Computed values

Within r2SCAN+rVV10, the tetragonal CuGa4AlTe8 (001) surface (P-42m) (a half-occupied layer of Cu termination above 2 Te) is found to have a tensile surface stress averaged over directions of 0.1 N/m.

the tetragonal La3Ta2N6 (103) surface (I4/mmm) (La termination above 2 N) was studied in r²SCAN, where its tensile surface stress averaged over directions equals 2.2 N/m.

the monoclinic RbHgSbSe3 (010) surface (P21/c) (a half-occupied layer of Hg termination above RbSe) was studied in r2SCAN+rVV10, where its tensile surface stress averaged over directions equals -0.3 N/m.

the NiAs-type MgTe (11-24) surface (P63/mmc) (MgTe termination above MgTe) was studied in r2SCAN+rVV10, where its tensile surface stress averaged over directions equals 0.8 N/m.

A (210) slab of galena (PbS) (Fm-3m) (PbS termination above PbS) was studied in r2SCAN+rVV10, where its tensile surface stress averaged over directions equals 0.1 N/m.

Within r²SCAN, the trigonal Sr3Mg2Cu2As4 (0001) surface (P-3m1) (Mg termination above As) is found to have a tensile surface stress averaged over directions of 0.7 N/m.

Within r2SCAN+rVV10, the orthorhombic C2H3ClCuN (001) surface (Pnma) (2 H termination above C) is found to have a tensile surface stress averaged over directions of 0.0 N/m.

the orthorhombic RuIrO4 (100) surface (Cmmm) (O termination above RuIrO2) was studied in r²SCAN, where its tensile surface stress averaged over directions equals 1.4 N/m.

The (010) surface of Sc3Se4 (Cmmm) (ending in half a plane of ScSe2 over Sc2Se2) was studied in r²SCAN, where its tensile surface stress averaged over directions equals 1.2 N/m.

Within r²SCAN, the tetragonal Y3Au2In (100) surface (P4/mmm) (a half-occupied layer of Au2In termination above 3 Y) is found to have a tensile surface stress averaged over directions of 0.6 N/m.

Within r2SCAN+rVV10, the orthorhombic BaSrZn3 (0121) surface (Cmcm) (Ba termination above Zn (out of Sr2Zn6), Ba, Sr2Zn5 (out of Sr2Zn6) and Ba) is found to have a tensile surface stress averaged over directions of 0.1 N/m.

Within r²SCAN, the tetragonal Ta6MoPt (101) surface (I4/mmm) (a half-occupied layer of Pt termination above Ta) is found to have a tensile surface stress averaged over directions of 3.3 N/m.

the orthorhombic Y3Ir2Ge3 (010) surface (Cmcm) (2 Y termination above 2 Ge) was studied in r²SCAN, where its tensile surface stress averaged over directions equals 1.3 N/m.

Within r²SCAN, the (110) surface of NiCo2S4 (Fd-3m) (ending in half a plane of S over half a plane of Co, half a plane of S and NiCoS2) is found to have a tensile surface stress averaged over directions of 0.4 N/m.

Within r²SCAN, the orthorhombic BaBi2O6 (111) surface (Fddd) (O termination above O, Ba and O) is found to have a tensile surface stress averaged over directions of -0.3 N/m.

Within r²SCAN, the orthorhombic Y6Co2Zn (100) surface (Immm) (Y termination above Y and Y2Co2Zn) is found to have a tensile surface stress averaged over directions of 0.2 N/m.

the tetragonal Nb2GeSiSb2 (001) surface (P-4m2) (Sb termination above Nb) was studied in r²SCAN, where its tensile surface stress averaged over directions equals 2.3 N/m.

the monoclinic Zn2P2S6 (010) surface (C2/m) (ZnS2 termination above P2S2) was studied in r2SCAN+rVV10, where its tensile surface stress averaged over directions equals 0.2 N/m.

Within r2SCAN+rVV10, the orthorhombic Ba2YbInSe5 (010) surface (Cmc21) (Se termination above InSe) is found to have a tensile surface stress averaged over directions of 0.6 N/m.

the A15 Nb3Sn (100) surface (Pm-3n) (a half-occupied layer of Nb termination above Nb2Sn) was studied in r²SCAN, where its tensile surface stress averaged over directions equals 2.5 N/m.

Within r²SCAN, the monoclinic Y2BiO5 (102) surface (P21/c) (a half-occupied layer of Y termination above YBi) is found to have a tensile surface stress averaged over directions of 0.8 N/m.

Within r²SCAN, the triclinic MgZr6N (12-1) surface (P-1) (Zr termination above MgZr4N) is found to have a tensile surface stress averaged over directions of 1.1 N/m.

Within r²SCAN, the (010) surface of LaAgIn2 (Cmcm) (ending in La over 2 In) is found to have a tensile surface stress averaged over directions of 0.7 N/m.

Within r²SCAN, the (010) surface of BaNi2Si (Pmmn) (ending in Ni over BaSi) is found to have a tensile surface stress averaged over directions of 1.0 N/m.

the trigonal HfRu3Ga2 (0001) surface (P-3m1) (a half-occupied layer of Ru termination above Ga) was studied in r²SCAN, where its tensile surface stress averaged over directions equals 2.3 N/m.

the hexagonal ErRhSn (10-10) surface (P-62m) (Er termination above Rh) was studied in r²SCAN, where its tensile surface stress averaged over directions equals 1.6 N/m.

the trigonal Sc3As2S (10-12) surface (P-3m1) (Sc3As2S termination above Sc3As2S) was studied in r²SCAN, where its tensile surface stress averaged over directions equals 1.7 N/m.

the orthorhombic KLi2BO3 (100) surface (Pnma) (K termination above O) was studied in r²SCAN, where its tensile surface stress averaged over directions equals -0.3 N/m.

Within r²SCAN, the (001) surface of Cu2FeGeS4 (I-42m) (ending in half a plane of Cu over 2 S) is found to have a tensile surface stress averaged over directions of -0.2 N/m.

Within r²SCAN, the tetragonal Zr3Se (110) surface (P42/n) (Zr termination above Zr and ZrSe) is found to have a tensile surface stress averaged over directions of 0.8 N/m.

the tetragonal LaRh2Si2 (001) surface (I4/mmm) (a half-occupied layer of La termination above Si) was studied in r²SCAN, where its tensile surface stress averaged over directions equals 1.1 N/m.

Within r²SCAN, the (100) surface of K2SrIn7 (Cmcm) (ending in K2SrIn7 over K2SrIn7) is found to have a tensile surface stress averaged over directions of 0.9 N/m.